MACE-MPA-0 (machine-learned potential) predicts that CsI6RbSn [F-43m] (remark: doubtful: the cell and its end members may not have kept one structure) has a ΔH_mix relative to Cs2SnI6 (Fm-3m) and Rb2SnI6 (Fm-3m) of 0.261 meV per atom.